Computed values

According to r2SCAN+rVV10, the reaction O-BH2* + O3 → O-BH(OOOH)* (oxidant's insertion; following O-H* + BH3 → O-BH2* + H2; the grafted B is bonded to one O of the surface) on α-cristobalite SiO2(101) with single silanols (one OH per surface Si) at 4.9 per nm² (1.63 nm² simulation cell) (remark: not checked against measurements) has an adsorption energy before reaction (negative if bound) of -0.34 eV and an E_rxn (product vs. separated reactants) of -4.32 eV.

According to HSE06-D3(BJ)//r2SCAN+rVV10 with a ωB97M-V cluster correction, the etch step (*Si)2(*SiH)SiH + CF3(g) → (*Si)2(*SiH)Si• + CHF3(g) (CF3• taking H) on silicon (100) surface in the 2×1 reconstruction with one hydrogen atom at each end of every dimer (lateral cell size: 1.18 nm²) (remark: not checked against measurements) has a reactant adsorption energy (negative if bound) of -0.14 eV, an energy of reaction for infinitely separated reactants and products of -1.25 eV, a reaction energy from separated reactants to adsorbed products of -1.41 eV and a desorption energy E_des of the volatile product of 0.15 eV.